[DFT-HSE06] orthorhombic Zr2MoGe6 (#21), (001) slab, 20.6-Å-thick slab: electron work function = 3.48 eV
[DFT (LDA)] orthorhombic Cd2HgTe3 (#44), (010) slab, 20.7-Å-thick slab: EA = 4.59 eV
[DFT-r2SCAN] monoclinic ordered ZnSiP0.5As1.5 (#5), sulfur at the phosphorus position, 1 out of 4: substitution energy = 0.81 eV
[DFT-PBEsol] B2 VRu (Pm-3m): density of states within about 0.4 eV of the Fermi energy = 1.606 states/eV per atom
[DFT-r2SCAN] orthorhombic Sc6Ru5Ag (#71), (001) slab, 6.7-Å-thick slab: average distance from each atom to its closest neighbor = 2.750 Å, film thickness t from the outermost nuclear positions = 4.709 Å, shortest interatomic distance = 2.692 Å
[DFT-r2SCAN] monoclinic LaNi2O4 (#15), yttrium at the lanthanum position, 1 out of 4: net magnetic moment of the simulation cell (spin only) = 4 μB, largest local spin magnetic moment μ_spin = 0.521 μB
[r2SCAN0] SC16 GaAs, scandium at the gallium position, 1 out of 16: calculated widest DOS gap near the Fermi level EF = 1.118 eV, calculated HOMO-LUMO gap = 1.118 eV; vs lab value: undoped GaAs (phase not stated): band gap 1.4 eV (cesiated surface)
[DFT-PBEsol] Y4Ru3Ni, (100)-oriented slab, parent-cubic {110} orientation, thickness of about 7 Å, with replacement of the outermost nickel by cobalt (remark: doubtful): density of states within about 0.2 eV of the Fermi energy = 1.310 states/eV per atom
[DFT-HSE06] hexagonal MgZn2S3 (#186), neutral zinc vacancy (site 2 of 2), supercell of 36 atoms (remark: doubtful: the moment doesn't fit the electron count, so bands are partly filled on this k-mesh): calculated widest DOS gap near the Fermi level EF = 2.946 eV, calculated HOMO-LUMO gap = 0.000 eV, net magnetic moment of the simulation cell (spin only) = 1 μB, largest local spin magnetic moment μ_spin = 0.463 μB
[DFT-HSE06] hexagonal ZnMoN2 (#186), (11-20) slab, 5.8-Å-thick slab: E_vac − E_VBM = 3.95 eV
[r2SCAN+D3(BJ)] monoclinic Ti2AsPSe8 (#12): volume = 22.3 Å3/atom
[OFR2] orthorhombic FeCo3B4 (#36): net magnetic moment μ = 0.11 μB/atom